DFT results

trigonal Na$_8$Tl$_7$Ni$_8$SbF$_{48}$ (space group P3) by HSE06 => density 5.02 g/cm^3, energy relative to competing phases 49 meV atom⁻¹
orthorhombic Ta$_{24}$W$_7$Co (space group Fmmm) by r2SCAN => density 17.07 g/cm^3, energy relative to competing phases 19 meV atom⁻¹, cohesion energy 7.91 eV per atom, density of states at the Fermi level 0.87 per eV per atom
rhombohedral Hf$_2$Al$_4$C$_5$ (space group R-3m) by PBEsol => density 6.77 g/cm^3, energy relative to competing phases 28 meV atom⁻¹, density of states at the Fermi level 0.18 per eV per atom
tetragonal Zr$_3$S (space group P4$_2$/n) by r2SCAN => density 6.58 g/cm^3, energy relative to competing phases 36 meV atom⁻¹, cohesion energy 5.91 eV per atom, density of states at the Fermi level 0.63 per eV per atom
monoclinic CuP$_2$ (space group P2$_1$/c) by r2SCAN => density 4.35 g/cm^3, energy relative to competing phases -23 meV atom⁻¹, cohesion energy 3.72 eV per atom; vs expt.: density 4.2 g/cm³
Sc2RuIn (space group P4/mmm) by PBEsol => density 6.75 g/cm^3, energy relative to competing phases -28 meV atom⁻¹, density of states at the Fermi level 0.34 per eV per atom
triclinic CuTi$_{16}$Sn$_3$O$_{40}$ (space group P1) by r2SCAN => density 4.73 g/cm^3, energy relative to competing phases 52 meV atom⁻¹, cohesion energy 6.29 eV per atom, density of states at the Fermi level 0.11 per eV per atom
orthorhombic MgGa$_2$Al (space group Pnma) by PBEsol => density 4.40 g/cm^3, energy relative to competing phases 30 meV atom⁻¹, density of states at the Fermi level 0.35 per eV per atom